Computed values

formula  symmetry  method  computed bandgap energy [eV]  observed
cubic Cs₂NaSbBr₆  Fm3̄m  hybrid DFT (HSE06)  3.17  -
tetragonal palladium monoselenide  P4₂/m  hybrid DFT (HSE06)  0.28  band gap 0.2 eV (B34, polycrystal, thermal gap, n-type)
triclinic Cs₁₈Ti₄O₁₇  P1̄  hybrid DFT (HSE06)  2.24  -
InAl2Sb3  Cmc21  DD-r2SCANH with spin-orbit coupling  1.22  -